RPBE ΔSCF on r2SCAN+rVV10 geometries gives a surface Co atom (bonded to 9 Co, and to O of the adsorbate; level with the adsorbate-free surface's top heavy atom; one of 2 alike) beside reacted MoOCl4 (split into Cl2MoO (on Co) and 2 × Cl (on Co)) on uncovered (0001) face of cobalt (coverage 1.19 per nm²) (remark: its lab check passed, but had no case like this; its calibration, in a metal, may not carry over; other products may be lower; about the mean of a spin-split line) a binding energy of the Co 2p3/2 photoemission line (zero at the Fermi level, calibrated using one measured line) of 778.14 eV.
RPBE ΔSCF on r2SCAN+rVV10 geometries gives a surface Co atom (bonded to 7 Si, and to C of the adsorbate; 0.5 Å below the adsorbate-free surface's top heavy atom) beside intact adsorbed acetylacetone (enol) on adsorbate-free (111) surface of CoSi2 with Si/Co/Si as its top three atomic layers (coverage 0.91 per nm²) (remark: its lab check passed, but had no case like this; its calibration, in a metal, may not carry over) a binding energy of the Co 2p3/2 photoemission line (zero at the Fermi level, calibrated using one measured line) of 778.59 eV.